Calculations on a Ga atom (bonded to 4 O; 3.65 Å from the defect) at an O vacancy (charge 0; the missing O was bonded to 2 Ga and 1 Zn; nearest metals Zn at 1.4 Å, Ga at 1.7 Å, Ga at 2.8 Å, Ga at 3.6 Å and In at 3.7 Å) in low-density a-InGaZnO4 model with ρ = 5.24 g·cm⁻³ with r²SCAN (remark: such values missed their lab check; a learned potential made the glass) yield a NQCC C_Q for Ga-71 of 15.1 MHz and a η_Q of 0.73. With PBE0-D3(BJ), we obtain for gaseous Sn(OEt)4 a Sn-L bond length (L bound through O) of 1.949 Å, an IAO partial charge of the central Sn atom of 1.80 e and a net atomic charge of the central tin atom by Bader partitioning of 2.44 e. Calculations on Sc-doped layered hexagonal AlN (29.2% of cation sites, layers held flat) (stress-free, one quasi-random Al34Sc14N48 cell) with PBEsol (remark: the same calculation in HSE06 missed its lab check) yield a calculated band-gap energy (counting any defect levels) of 1.59 eV. Calculations on a free-standing (100) slab, 0.65 nm thick, of titanium monosilicide in Pnma (8 atomic layers, both faces Ti-terminated and cut 0.86 Å above the next Si layer) with r²SCAN (remark: not checked against measurements) yield an excess energy with respect to bulk at 0 K of 0.686 eV atom⁻¹ and a (E − E_bulk)/A at 0 K (A the nominal surface area) of 2.42 J m-2. With PBEsol, we obtain for the Σ = 33 (714) symmetric tilt boundary about the [11-2] axis in fcc Cu (remark: not checked against measurements) an ideal work of separation of 3.10 J m-2. With ωB97X-D3(BJ), we obtain for gaseous Te(vinyl)2⁻ (doublet, anion of: divinyltellurium) (remark: the ion is at best metastable) a zero point energy (ZPE) of 2.175 eV. With HSE06 on r²SCAN+rVV10 geometries, we obtain for a bilayer of MoSSe (S-Mo-Se from the bottom) in AbA CaC stacking (sites lettered from the bottom, anions in capitals) (remark: not checked against measurements) a valence band edge E_v at the zone centre relative to the vacuum above the top surface of -4.828 eV, a fraction of the VBM state localized on layer 1 from the bottom of 84 %, a fraction of the VBM state localized on layer 2 from the bottom of 16 %, a CBM energy at the K point referenced to the top-surface vacuum level of -3.631 eV, a contribution of layer 1 from the bottom to the conduction band minimum of 0.00 % and a contribution of layer 2 from the bottom to the conduction band minimum of 100 %. Calculations on the reaction Si2H6(g) → SiH3* + SiH3* (dissociative adsorption) at the two atoms of one dimer (bare Si and bare Si) on H-passivated Si0.5Ge0.5(001)-2×1, except at the reaction site (2.46 nm² cell) with r²SCAN+rVV10 (remark: this method missed its lab check on barriers; one random arrangement of the alloy) yield an activation energy with respect to the adsorbed reactant of 0.44 eV, a transition-state energy relative to the separated reactants of 0.00 eV, an activation energy of the reverse reaction of 2.64 eV and an energetic span of the reaction path (largest rise from any state to a later one) of 0.44 eV. With LC-ωPBE-D3(BJ)/SMD//B3LYP-D4, we obtain for the aqueous-phase reaction Si(SiH3)2(OH)-SiH3 + HF in the presence of HCl (Si–Si cleavage, Si cluster model) (3 further explicit waters, etchant at 1 mol/L, its parts already together, an alternative to the lowest path found, direct path with no adduct) (remark: this method missed its lab check) a ΔG‡ at 25 °C (maximum rise in G from the reactants or any prior minimum) of 145.4 kJ/mol. Calculations on an individual Mo atom on the (110) surface of Nb with r²SCAN+rVV10 yield a distance to the closest Nb atom at the transition state for the easiest surface hop of 2.35 Å, a saddle-point height over the outermost atom of the clean surface, lowest-energy hopping path of 1.74 Å, a net atomic charge from Bader analysis at the saddle of the easiest hop of -0.42 e and a magnitude of the adatom's Hirshfeld spin moment at the transition state of the lowest-barrier hop of 0.00 μB. Calculations on P dopant on the N sublattice at the (11-20)-plane 180° domain wall in wurtzite AlN (the armchair inversion boundary, charge 0, one defect per 107 Å² of wall) with PBEsol on r²SCAN+rVV10 geometries (remark: not checked against measurements) yield an E_bind (defect–wall, positive when attractive) of 0.024 eV and an unsigned energy difference of the defect between the two domains of 0.000 eV. Calculations on an F atom (bonded to N of the surface; accepting an H bond from O) of reacted F2 (split into HF (with H from the slab, with no bond to the surface) and F (on N)) on β-Si3N4(0001) (6.0 OH/nm², 6.0 NH/nm²) (coverage 0.67 per nm²) with r²SCAN+rVV10 (remark: the surface is metastable, as it has a lower form; other products may be lower) yield a bond length between adsorbate F and surface N of 1.45 Å, a H···A hydrogen-bond length (accepted from O) of 1.77 Å and a height along the surface normal, measured from the adsorbate-free slab's topmost heavy atom of -0.3 Å. With r²SCAN+rVV10, we obtain for a surface O atom (bonded to Si, and to Zr of the adsorbate; accepting 2 H bonds from O; 0.4 Å below the adsorbate-free surface's top heavy atom; one of 2 alike) beside reacted Zr(NMe2)4 (turned into C8H26N4Zr (with H2 from the slab, on O)) on a-SiO2 with OH coverage of 4.1 nm⁻² (coverage 0.69 per nm²) (remark: one small patch, and a learned potential made the glass; the surface is metastable, as it has a lower form; other products may be lower) a d(O–Si) of 1.60 Å, an O(surface)-Zr(adsorbate) bond distance of 2.35 Å and a minimum H···A hydrogen-bond distance with this atom as acceptor A and O as donor of 1.58 Å. Calculations on Ta6Zn7 in R-3m (r2SCAN structure) with LAK yield an areal ballistic conductance for transport normal to the (0001) plane of 0.299 ×10¹⁵ S/m², an areal ballistic conductance for transport normal to the (10-10) plane of 0.207 ×10¹⁵ S/m², an areal ballistic conductance for transport normal to the (11-20) plane of 0.206 ×10¹⁵ S/m² and an areal ballistic conductance for transport normal to the (10-11) plane of 0.211 ×10¹⁵ S/m². With PBE0-D3(BJ)//ωB97X-D3(BJ), we obtain for gaseous TaCl2I⁻ (quartet, anion of: dichloroiodotantalum) an E_elec(S = 1/2) − E_elec(S = 3/2) of 0.40 eV. Calculations on an O atom (neighbours In at 2.12 Å (which has 5 O), In at 2.14 Å (5 O), In at 2.16 Å (6 O), In at 2.34 Å (7 O)) in amorphous In-Ga-O with In:Ga = 3:1 (defect-free, quenched sample 1, 1 eV broadening, energy scale calibrated to ZnO's measured peak) with LAK with a full core hole on r²SCAN geometries (remark: not checked against measurements; a learned potential made the glass) yield a X-ray absorption cross-section σ at O K-edge peak 1 of 4 of 0.84 Mb, an O K-edge XANES peak height (absolute cross section, 2nd of 4 peaks) of 0.77 Mb, an absolute height of the 3rd of 4 oxygen K-edge absorption peaks of 0.79 Mb and an O K-edge absorption cross section at the 4th of 4 peaks of 0.34 Mb. With RPBE, we obtain for V on Co's site at the basal ⟨a⟩ edge dislocation in Co in P63/mmc (Burgers vector 1/3⟨11-20⟩, line along ⟨1-100⟩, glide plane (0001), one defect per 8.7 Å of line) (remark: the same calculation in r2SCAN missed its lab check in other metals) a defect–dislocation binding energy, positive for attraction of 0.07 eV. With PBEsol, we obtain for O diffusion along the Σ5 (001) twist grain boundary in fcc Rh (remark: the same calculation in r2SCAN missed its lab check) a segregation energy, E_seg, with respect to the most stable bulk site in Rh (negative for attraction) of -1.49 eV. With r²SCAN+rVV10 with PBEsol's Born charges and ε∞, we obtain for rutile TiO2 with 2 Ti replaced by Al and 1 oxygen vacancy in a supercell of 8 formula units (lowest arrangement found, (101) film strained 50% of the way to the lattice of SnO2, space group P1, the ideal rutile cell's axes, single domain at 0 K and fixed strain) (remark: this method missed its lab check; the cell is polar, so this may be a frozen ferroelectric's response; r2SCAN+rVV10 missed a lab check of how strain shifts anatase's soft mode; undoped rutile TiO2 comes out much too soft) an induced out-of-plane polarisation at a field of 1 MV/cm, in the softer sense of 5.81 μC/cm2 and a stored energy density at an out-of-plane field of 1 MV/cm in the softer direction of 2.89 J/cm³. Calculations on the gas-phase reaction Ta(O)Et3 → Ta(O)HEt2 + C2H4 with CCSD(T)//PBE0-D3(BJ) (remark: not checked against measurements) yield a reaction enthalpy at 298 K of 121.5 kJ/mol. Calculations on SiMe3Cl adsorbed on fluorinated wurtzite ZnO(10-10), with 11.9 F per nm² (coverage 0.75 per nm², intact) with r²SCAN+rVV10 (remark: the surface is metastable, as it has a lower form; at best metastable, as a reacted form is lower in r2SCAN+rVV10; a bond of the surface opens) yield an E_def,surf of 0.60 eV, a deformation energy of the adsorbate of 0.09 eV, an interaction energy of the deformed adsorbate and surface of -1.44 eV and an E_c^nl contribution to E_ads of -0.28 eV. Calculations on the aqueous cleavage of the Si-F bond of Si(OSiH3)(OH)2-F (a cluster model of fluorinated SiO2) by water (3 further explicit waters, in pure water, associative path) with r²SCAN-D4/SMD//B3LYP-D4 (remark: this method missed its lab check; the change with temperature is unreliable) yield a log₁₀(k_TST/s⁻¹) per bond (pure H₂O, 80 °C) of 2.2 and a log₁₀(k_TST/s⁻¹) per bond (pure H₂O, 160 °C) of 2.4. Calculations on a neutral C atom on Si's site in clean Si(001)-(2×1) with its surface layer replaced by Sb (2.36 nm² cell) with rev-vdW-DF2//r²SCAN+rVV10 (remark: r2SCAN+rVV10 missed its lab check) yield a ΔE_seg (L9 → L3, trough site between dimer rows), <0 favourable of 0.24 eV, a segregation energy to the 3rd atomic layer from the 9th, under a dimer row (negative = energetically favored) of -0.60 eV, a segregation energy from the ninth to the fourth atomic layer (between the dimer rows), negative if favourable of 0.14 eV, a segregation energy from the ninth to the fourth atomic layer (under a dimer row), negative if favourable of -0.39 eV and a layer-9-to-layer-6 segregation energy, negative values favour segregation of -0.04 eV. Calculations on gaseous TeH(SMe)⁻ (doublet, anion of: hydrido(methanethiolato)tellurium) with ωB97X-D3(BJ) yield a zero point energy (ZPE) of 1.191 eV, a lowest harmonic wavenumber ν̃_min of 93 1/cm and an ω_max (harmonic) of 3110 1/cm. Calculations on La-substituted rutile TiO2 with interstitial lithium (8-f.u. supercell, 2 La_Ti, 2 Li_i) (lowest arrangement found, stress-free, space group Ima2, the ideal rutile cell's axes a ≤ b) with LDA (remark: not checked against measurements) yield an a-axis length of 4.808 Å, a b of 4.808 Å, a lattice constant c of 3.292 Å, a V_f.u. of 37.68 Å3 and a largest cell-angle deviation Δθ_max from 90° of 8.0 deg. With TASK, we obtain for V_O defect in the interface region of a-Al2O3 on a-InGaZnO4 (0.7 Å into the amorphous InGaZnO4 from interface 2, at a site bonded to 1 Al + 1 Ga + 1 In) (remark: one site in one model; not converged with the cell's size; a lower structure may be missing; the same calculation in HSE06 missed its lab check) an effective correlation energy U_eff at charge state +1 of -2.30 eV. Calculations on a rutile cell of 8 TiO2 formula units in which hafnium replaces 1 of the titanium atoms ((101) film clamped to the lattice of MoO2, space group P1, the ideal rutile cell's axes) with r²SCAN+rVV10 (remark: this method missed its lab check; for one orientation of the dopants; the cell is polar, so this may be a frozen ferroelectric's response; r2SCAN+rVV10 missed a lab check of how strain shifts anatase's soft mode; undoped rutile TiO2 comes out much too soft) yield a frequency of the soft mode polarized along a of 52 1/cm, a soft-mode wavenumber along b of 52 1/cm, a soft-mode frequency ω_s in the c direction of 89 1/cm, a soft-mode dielectric strength normalised to the sum over all polar phonons (E ∥ a) of 0.17, a relative contribution of the soft mode to the lattice dielectric constant along b of 0.24 and a fractional soft-mode contribution to ε_ion along c of 0.38. With r²SCAN with semicore states, we obtain for an In atom (bonded to 6 O at 2.13 to 2.33 Å) in amorphous oxide with a metal composition of In:Ga:Zn = 2:2:1 (defect-free, quenched sample 1) (remark: such values missed their lab check, which had only other elements; a learned potential made the glass; the sign means little, as η is near 1) an indium-115 quadrupolar coupling C_Q of -163 MHz. Calculations on gas-phase Si2H6 activation by Mo(CO)5 through oxidative addition to yield Mo(SiH3)2(CO)5 with ωB97X-D3(BJ) (remark: the bond is only partly broken in the product) yield a ΔS_r(T = 298 K, P = 1 bar) of -173.6 J/(mol K) and a ΔZPVE from reactants to products of 11.1 kJ/mol. With rev-vdW-DF2, we obtain for the reaction chain-C6* → 2 CCC* on Al/Ni-terminated NiAl(110) (chain-C6: a chain of bare carbon atoms) (remark: this method missed its lab check) an activation energy from the adsorbed reactant of 1.44 eV. Calculations on the (Zn_{Si} + F_{i}) complex in elemental silicon (charge -1, atom: F with 1 Si at 1.63 Å and 1 Zn at 2.06 Å, part of the defect) with HSE06 ΔSCF on r²SCAN geometries (remark: such values missed their lab check, which had only other elements; one k-point can split like atoms by about 0.3 eV) yield a F 1s core-level binding energy shift relative to interstitial F in charge state +1 of -2.36 eV. With PBEsol on r²SCAN geometries, we obtain for an interstitial Mo in 42% H a-SiC:H (charge 0, mean over cells) (remark: not checked against measurements; the glass is a bond-switching model; a saddle is unconfirmed; a lower path may be missing) an effective migration barrier over 10 Å, measured from the lowest site of 3.89 eV.